Formula  Space group  Case  Method  Remark  net spin magnetisation per cell [μ_B]  Highest spin magnetic moment among all atomic sites [μ_B]
TiPBr  -  neutral P antisite on the Ti site in a sheet, 36-site supercell  DFT (LDA)  doubtful  0.499  0.048
trigonal WMoTe4  No. 164  Bi atom occupying a Mo lattice site, 25% Bi substitution  DFT (PBE)  doubtful  0.106  0.059
BaB2S4  Cc  neutral B interstitial, 28-atom cell  DFT (PBE)  -  1  0.108
WS2  -  P substituting for S in a sheet, 1 in 24  DFT (PBEsol)  doubtful  0.353  0.031